First-principles data

r2SCAN with spin–orbit coupling predicts that monoclinic Bi$_2$AgS$_3$Cl (P2$_1$/m) (remark: The undoped crystal's own electrons and holes change the coefficient by 10 μV/K or more up to 10¹⁸ per cm³ at 600 K and up to 10¹⁹ at 900 K, and the second set's often at heavier doping and lower temperature too. Those values hang on the gap, and on giving electrons and holes the same relaxation time. r2SCAN usually makes a gap too narrow. HSE06 gives these bands a gap of 1.16 eV) has an intrinsic charge-carrier density (n$_i$, 600 K) of 7.2e+16 cm⁻³ and an intrinsic charge-carrier density (n$_i$, 900 K) of 1.8e+18 cm⁻³.

r2SCAN with spin–orbit coupling predicts that orthorhombic CdPbO$_3$ (Pnma) (remark: The undoped crystal's own electrons and holes change the coefficient by 10 μV/K or more up to 10¹⁹ per cm³ at 300 K, up to 10²⁰ at 600 K and up to 10²¹ at 900 K, and the second set's often at heavier doping and lower temperature too. Those values, of which some even have their sign reversed, hang on the gap, and on giving electrons and holes the same relaxation time. r2SCAN usually makes a gap too narrow. HSE06 gives these bands a gap of 0.80 eV) has an intrinsic charge-carrier density (n$_i$, 300 K) of 6.9e+17 cm⁻³, an intrinsic charge-carrier density (n$_i$, 600 K) of 1e+19 cm⁻³ and an intrinsic charge-carrier density (n$_i$, 900 K) of 3.1e+19 cm⁻³.

HSE06 with spin–orbit coupling gives tetragonal InPt$_5$P (P4/mmm) an intrinsic charge-carrier density (n$_i$, 300 K) of 1.4e+21 cm⁻³, an intrinsic charge-carrier density (n$_i$, 600 K) of 1.5e+21 cm⁻³ and an intrinsic charge-carrier density (n$_i$, 900 K) of 1.5e+21 cm⁻³.

DFT-HSE06 predicts that rhombohedral SmKTe$_2$ (R$\bar{3}$m) has an intrinsic charge-carrier density (n$_i$, 900 K) of 1.1e+15 cm⁻³.

r2SCAN with spin–orbit coupling gives tetragonal Ir$_5$TiMg$_2$B$_2$ (P4/mbm) (remark: The undoped crystal's own electrons and holes change the coefficient by 10 μV/K or more up to 10²¹ per cm³ at 300 K, up to 10²¹ at 600 K and up to 10²¹ at 900 K, and the second set's often at heavier doping and lower temperature too. Those values hang on the overlap, and on giving electrons and holes the same relaxation time. r2SCAN can close a real gap) an intrinsic charge-carrier density (n$_i$, 300 K) of 3.9e+21 cm⁻³, an intrinsic charge-carrier density (n$_i$, 600 K) of 3.9e+21 cm⁻³ and an intrinsic charge-carrier density (n$_i$, 900 K) of 3.9e+21 cm⁻³.

HSE06 with spin–orbit coupling gives monoclinic Sn$_8$Ba$_3$Li$_4$ (C2/m) an intrinsic charge-carrier density (n$_i$, 300 K) of 2.4e+20 cm⁻³, an intrinsic charge-carrier density (n$_i$, 600 K) of 2.7e+20 cm⁻³ and an intrinsic charge-carrier density (n$_i$, 900 K) of 3.3e+20 cm⁻³.

r2SCAN with spin–orbit coupling predicts that hexagonal Mg$_3$LaAs$_3$ (P6$_3$/mmc) (remark: The undoped crystal's own electrons and holes change the coefficient by 10 μV/K or more up to 10¹⁸ per cm³ at 900 K, and the second set's often at heavier doping and lower temperature too. Those values hang on the gap, and on giving electrons and holes the same relaxation time. r2SCAN usually makes a gap too narrow. HSE06 gives these bands a gap of 1.20 eV) has an intrinsic charge-carrier density (n$_i$, 600 K) of 7.6e+15 cm⁻³ and an intrinsic charge-carrier density (n$_i$, 900 K) of 4.1e+17 cm⁻³.

HSE06 with spin–orbit coupling predicts that tetragonal AlAgGeTe$_4$ (I$\bar{4}$) has an intrinsic charge-carrier density (n$_i$, 600 K) of 4e+15 cm⁻³ and an intrinsic charge-carrier density (n$_i$, 900 K) of 1.7e+17 cm⁻³.

HSE06 with spin–orbit coupling gives monoclinic dicopper tin trisulfide (Cc) an intrinsic charge-carrier density (n$_i$, 300 K) of 7.2e+13 cm⁻³, an intrinsic charge-carrier density (n$_i$, 600 K) of 7e+16 cm⁻³ and an intrinsic charge-carrier density (n$_i$, 900 K) of 1e+18 cm⁻³.

r2SCAN with spin–orbit coupling gives rhombohedral AuCoS$_2$ (R$\bar{3}$m) (remark: The undoped crystal's own electrons and holes change the coefficient by 10 μV/K or more up to 10¹⁹ per cm³ at 600 K and up to 10²⁰ at 900 K, and the second set's often at heavier doping and lower temperature too. Those values, of which some even have their sign reversed, hang on the gap, and on giving electrons and holes the same relaxation time. r2SCAN usually makes a gap too narrow. HSE06 gives these bands a gap of 1.19 eV) an intrinsic charge-carrier density (n$_i$, 300 K) of 4.8e+15 cm⁻³, an intrinsic charge-carrier density (n$_i$, 600 K) of 1.4e+18 cm⁻³ and an intrinsic charge-carrier density (n$_i$, 900 K) of 1.4e+19 cm⁻³.

HSE06 with spin–orbit coupling predicts that orthorhombic Bi$_2$OSe$_2$ (Cmc2$_1$) has an intrinsic charge-carrier density (n$_i$, 600 K) of 1.1e+16 cm⁻³ and an intrinsic charge-carrier density (n$_i$, 900 K) of 3.3e+17 cm⁻³.

r2SCAN with spin–orbit coupling predicts that tetragonal PdBaF$_4$ (I4/mcm) (remark: The undoped crystal's own electrons and holes change the coefficient by 10 μV/K or more up to 10¹⁸ per cm³ at 900 K, and the second set's often at heavier doping and lower temperature too. Those values hang on the gap, and on giving electrons and holes the same relaxation time. r2SCAN usually makes a gap too narrow. HSE06 gives these bands a gap of 3.75 eV; The holes are so heavy that they may hop rather than move in bands, which the calculation assumes) has an intrinsic charge-carrier density (n$_i$, 900 K) of 2.2e+16 cm⁻³.

r2SCAN with spin–orbit coupling gives orthorhombic SnCdAg$_2$Te$_2$Se$_2$ (Fmm2) (remark: The undoped crystal's own electrons and holes change the coefficient by 10 μV/K or more up to 10¹⁹ per cm³ at 300 K, up to 10²⁰ at 600 K and up to 10²⁰ at 900 K, and the second set's often at heavier doping and lower temperature too. Those values, of which some even have their sign reversed, hang on the gap, and on giving electrons and holes the same relaxation time. r2SCAN usually makes a gap too narrow. HSE06 gives these bands a gap of 0.35 eV) an intrinsic charge-carrier density (n$_i$, 300 K) of 1.1e+18 cm⁻³, an intrinsic charge-carrier density (n$_i$, 600 K) of 5.9e+18 cm⁻³ and an intrinsic charge-carrier density (n$_i$, 900 K) of 1.9e+19 cm⁻³.

HSE06 with spin–orbit coupling gives CuAl3P2Se2 (P-4m2) an intrinsic charge-carrier density (n$_i$, 900 K) of 1.4e+15 cm⁻³.

DFT-HSE06 predicts that DySb (Fm-3m) has an intrinsic charge-carrier density (n$_i$, 300 K) of 4.3e+20 cm⁻³, an intrinsic charge-carrier density (n$_i$, 600 K) of 4.4e+20 cm⁻³ and an intrinsic charge-carrier density (n$_i$, 900 K) of 4.6e+20 cm⁻³.

HSE06 with spin–orbit coupling predicts that Sr3InP3 (Pnma) has an intrinsic charge-carrier density (n$_i$, 900 K) of 1.1e+16 cm⁻³.

r2SCAN with spin–orbit coupling gives CdZnO2 (Pna21) (remark: The undoped crystal's own electrons and holes change the coefficient by 10 μV/K or more up to 10¹⁹ per cm³ at 600 K and up to 10²⁰ at 900 K, and the second set's often at heavier doping and lower temperature too. Those values, of which some even have their sign reversed, hang on the gap, and on giving electrons and holes the same relaxation time. r2SCAN usually makes a gap too narrow. HSE06 gives these bands a gap of 1.59 eV) an intrinsic charge-carrier density (n$_i$, 300 K) of 1e+15 cm⁻³, an intrinsic charge-carrier density (n$_i$, 600 K) of 3.3e+17 cm⁻³ and an intrinsic charge-carrier density (n$_i$, 900 K) of 3.1e+18 cm⁻³.

HSE06 with spin–orbit coupling predicts that AuInSnSe3 (Cmcm) has an intrinsic charge-carrier density (n$_i$, 300 K) of 8.7e+13 cm⁻³, an intrinsic charge-carrier density (n$_i$, 600 K) of 1.2e+17 cm⁻³ and an intrinsic charge-carrier density (n$_i$, 900 K) of 1.8e+18 cm⁻³.

HSE06 with spin–orbit coupling predicts that rock-salt hafnium carbide has an intrinsic charge-carrier density (n$_i$, 300 K) of 1.2e+21 cm⁻³, an intrinsic charge-carrier density (n$_i$, 600 K) of 1.2e+21 cm⁻³ and an intrinsic charge-carrier density (n$_i$, 900 K) of 1.2e+21 cm⁻³.

r2SCAN with spin–orbit coupling gives Sr2SnS3 (Immm) an intrinsic charge-carrier density (n$_i$, 900 K) of 6.4e+15 cm⁻³.

r2SCAN with spin–orbit coupling predicts that hexagonal diplatinum silicide (P$\bar{6}$2m) (remark: The undoped crystal's own electrons and holes change the coefficient by 10 μV/K or more up to 10²¹ per cm³ at 300 K, up to 10²¹ at 600 K and up to 10²¹ at 900 K, and the second set's often at heavier doping and lower temperature too. Those values hang on the overlap, and on giving electrons and holes the same relaxation time. HSE06 gives these bands no gap) has an intrinsic charge-carrier density (n$_i$, 300 K) of 1.8e+21 cm⁻³, an intrinsic charge-carrier density (n$_i$, 600 K) of 1.9e+21 cm⁻³ and an intrinsic charge-carrier density (n$_i$, 900 K) of 1.9e+21 cm⁻³.

r2SCAN with spin–orbit coupling predicts that GaAs (P42/mnm) (remark: The undoped crystal's own electrons and holes change the coefficient by 10 μV/K or more up to 10¹⁸ per cm³ at 900 K, and the second set's often at heavier doping and lower temperature too. Those values hang on the gap, and on giving electrons and holes the same relaxation time. r2SCAN usually makes a gap too narrow. HSE06 gives these bands a gap of 1.24 eV) has an intrinsic charge-carrier density (n$_i$, 600 K) of 3.6e+15 cm⁻³ and an intrinsic charge-carrier density (n$_i$, 900 K) of 1.5e+17 cm⁻³.

r2SCAN with spin–orbit coupling gives orthorhombic ordered Ba$_{0.5}$Sr$_{1.5}$Ge (Pmc2$_1$) (remark: The undoped crystal's own electrons and holes change the coefficient by 10 μV/K or more up to 10¹⁸ per cm³ at 600 K and up to 10¹⁹ at 900 K, and the second set's often at heavier doping and lower temperature too. Those values, of which some even have their sign reversed, hang on the gap, and on giving electrons and holes the same relaxation time. r2SCAN usually makes a gap too narrow. HSE06 gives these bands a gap of 0.54 eV) an intrinsic charge-carrier density (n$_i$, 300 K) of 5.4e+15 cm⁻³, an intrinsic charge-carrier density (n$_i$, 600 K) of 6.7e+17 cm⁻³ and an intrinsic charge-carrier density (n$_i$, 900 K) of 5.8e+18 cm⁻³.

r2SCAN with spin–orbit coupling gives orthorhombic RhYGe$_2$ (Immm) (remark: The undoped crystal's own electrons and holes change the coefficient by 10 μV/K or more up to 10²¹ per cm³ at 300 K, up to 10²¹ at 600 K and up to 10²¹ at 900 K, and the second set's often at heavier doping and lower temperature too. Those values, of which some even have their sign reversed, hang on the overlap, and on giving electrons and holes the same relaxation time) an intrinsic charge-carrier density (n$_i$, 300 K) of 4.9e+21 cm⁻³, an intrinsic charge-carrier density (n$_i$, 600 K) of 4.9e+21 cm⁻³ and an intrinsic charge-carrier density (n$_i$, 900 K) of 4.9e+21 cm⁻³.

r2SCAN with spin–orbit coupling gives tetragonal AlNi$_2$Hf$_2$Sb (I$\bar{4}$2d) (remark: The undoped crystal's own electrons and holes change the coefficient by 10 μV/K or more up to 10¹⁹ per cm³ at 600 K and up to 10²⁰ at 900 K, and the second set's often at heavier doping and lower temperature too. Those values, of which some even have their sign reversed, hang on the gap, and on giving electrons and holes the same relaxation time. HSE06 gives these bands a gap of 0.59 eV) an intrinsic charge-carrier density (n$_i$, 300 K) of 5.7e+14 cm⁻³, an intrinsic charge-carrier density (n$_i$, 600 K) of 7.8e+17 cm⁻³ and an intrinsic charge-carrier density (n$_i$, 900 K) of 1.2e+19 cm⁻³.

HSE06 with spin–orbit coupling gives monoclinic Cu$_7$BaK$_3$S$_6$ (C2/m) an intrinsic charge-carrier density (n$_i$, 600 K) of 2.1e+15 cm⁻³ and an intrinsic charge-carrier density (n$_i$, 900 K) of 1.4e+17 cm⁻³.

r2SCAN with spin–orbit coupling predicts that monoclinic Ba$_2$GeSe$_4$ (P2$_1$/m) has an intrinsic charge-carrier density (n$_i$, 900 K) of 1.5e+15 cm⁻³.

HSE06 with spin–orbit coupling gives SrCuScS3 (Cmcm) an intrinsic charge-carrier density (n$_i$, 900 K) of 6.7e+14 cm⁻³.

r2SCAN with spin–orbit coupling gives hexagonal BaLiP (P6$_3$/mmc) an intrinsic charge-carrier density (n$_i$, 900 K) of 3.6e+16 cm⁻³.

r2SCAN with spin–orbit coupling predicts that orthorhombic SnZnAg$_2$Te$_2$S$_2$ (Fmm2) (remark: The undoped crystal's own electrons and holes change the coefficient by 10 μV/K or more up to 10²⁰ per cm³ at 300 K, up to 10²⁰ at 600 K and up to 10²⁰ at 900 K, and the second set's often at heavier doping and lower temperature too. Those values hang on the overlap, and on giving electrons and holes the same relaxation time. r2SCAN can close a real gap. HSE06 gives these bands a gap of 0.24 eV) has an intrinsic charge-carrier density (n$_i$, 300 K) of 1.4e+19 cm⁻³, an intrinsic charge-carrier density (n$_i$, 600 K) of 4.3e+19 cm⁻³ and an intrinsic charge-carrier density (n$_i$, 900 K) of 9.5e+19 cm⁻³.

HSE06 with spin–orbit coupling predicts that monoclinic AuSbO$_3$ (C2/m) has an intrinsic charge-carrier density (n$_i$, 300 K) of 2.5e+15 cm⁻³, an intrinsic charge-carrier density (n$_i$, 600 K) of 5.4e+17 cm⁻³ and an intrinsic charge-carrier density (n$_i$, 900 K) of 4.2e+18 cm⁻³.

HSE06 with spin–orbit coupling predicts that tetragonal TlPt$_5$As (P4/mmm) has an intrinsic charge-carrier density (n$_i$, 300 K) of 1.2e+21 cm⁻³, an intrinsic charge-carrier density (n$_i$, 600 K) of 1.2e+21 cm⁻³ and an intrinsic charge-carrier density (n$_i$, 900 K) of 1.2e+21 cm⁻³.